formula & symmetry & case & theory & avg. distance from Al to its 10 NNs [Å] \\
\hline
ZrTa₃AlSn & Amm2, no. 38 & (2,2) superlattice & r2SCAN & 2.756 \\